Simulation summary

- rock-salt SnTe (Fm-3m): r2SCAN+rVV10 quasi-static Q<sub>LSPR</sub> (−ε<sub>1</sub>/ε<sub>2</sub>) at 532 nm 0.58, reflectance R at λ = 532 nm 68 %, light transmittance τ<sub>v</sub> of a layer of thickness 10 nm under daylight illumination 12 %